Calculated properties

InAs(110) covered by IrSi(101) was studied in r2SCAN+rVV10, where its shortest film–substrate distance equals 2.41 angstrom and its interface dipole barrier equals 0.899 eV.
Sc2O3(110) covered by YPt3(110) was studied in r2SCAN+rVV10, where its shortest film–substrate distance equals 2.08 angstrom and its interface dipole barrier equals 1.81 eV.
Within r2SCAN+rVV10, WSe2(0001) covered by LaInO3(110) is found to have a shortest film–substrate distance of 3.01 angstrom and an interface dipole barrier of 0.0841 eV.
Within r2SCAN+rVV10, TiO2(101) [I4_1/amd] covered by IrO2(100) is found to have a shortest film–substrate distance of 1.86 angstrom and an interface dipole barrier of 0.600 eV.
SrO(100) covered by rhombohedral LaAlO3(01-12) was studied in r2SCAN+rVV10, where its shortest film–substrate distance equals 2.37 angstrom.
trigonal La2O3(0001) covered by WSi2(110) was studied in r2SCAN+rVV10, where its shortest film–substrate distance equals 2.03 angstrom and its interface dipole barrier equals 1.26 eV.
Within r2SCAN+rVV10, cubic C(110) covered by LuN(100), fit 2 is found to have a shortest film–substrate distance of 2.45 angstrom.
Within r2SCAN+rVV10, BiGaO3(100) covered by Pd(100), fit 3 is found to have a shortest film–substrate distance of 2.05 angstrom and an interface dipole barrier of 1.03 eV.
RbErO2(10-14) covered by NdHg(110) was studied in r2SCAN+rVV10, where its shortest film–substrate distance equals 2.30 angstrom and its interface dipole barrier equals 2.89 eV.
Within r2SCAN+rVV10, Fm-3m AgCl(100) on Fd-3m Si(100), fit 2 is found to have a shortest film–substrate distance of 2.14 angstrom and an interface dipole barrier of -0.0567 eV.
CaCN2(01-12) covered by hexagonal NbN(10-10) was studied in r2SCAN+rVV10, where its shortest film–substrate distance equals 2.07 angstrom and its interface dipole barrier equals 1.44 eV.
Within r2SCAN+rVV10, SiSe2(010) covered by NbAs(101), fit 2 is found to have a shortest film–substrate distance of 2.41 angstrom and an interface dipole barrier of -0.0611 eV.